Compound & Space group & Method & Phonon-limited resistivity at 300 K along the best direction, with spin-orbit coupling [μΩ cm] & Ratio of the highest to the lowest resistivity by direction, with spin-orbit coupling & Phonon-limited resistivity at 77 K by Ziman's formula, with spin-orbit coupling [μΩ cm] & Rise of the phonon-limited resistivity with temperature at 300 K, with spin-orbit coupling [% per K] & Drude lifetime of the electrons at 300 K, with spin-orbit coupling [fs] & Plasma energy in PBEsol, with spin-orbit coupling [eV] \\
\hline
Y3Sb2Te & I4/mmm & DFT-PBEsol & 20.99 & 1.00 & 3.70 & 0.353 & 15.3 & 3.89 \\
Ba$_{2}$PdSn$_{6}$ & P$\bar{3}$m1, No. 164 & DFT-PBEsol & 32.34 & 1.65 & 8.15 & 0.342 & 7.8 & 4.11 \\
TaMoTe$_{4}$ & Pmn2$_{1}$, No. 31 & DFT-PBEsol & 35.93 & 7.54 & 13.23 & 0.352 & 14.1 & 2.21 \\
TaPt & Pmma, No. 51 & DFT-PBEsol & 13.65 & 2.27 & 3.68 & 0.355 & 8.9 & 5.03 \\
Ag$_{3}$Cd & I4/mmm, No. 139 & DFT-PBEsol & 2.74 & 1.01 & 0.56 & 0.345 & 21.1 & 9.17 \\
Nb3Se2 & I4/mmm & DFT-PBEsol & 17.28 & 10.61 & 3.60 & 0.365 & 11.4 & 4.16 \\
HgSb$_{2}$ & P$\bar{3}$m1, No. 164 & DFT-PBEsol & 21.15 & 1.12 & 5.06 & 0.341 & 6.3 & 5.84 \\